Calculated properties

crystal & symmetry & theory & result \\
\hline
CsAuI4O12 & P-1, triclinic & r²SCANh & magnetic moment 0.00 μB per atom \\
CaMn4Al6Si2 & Immm & r2SCAN meta-GGA & bulk modulus K 86 GPa \\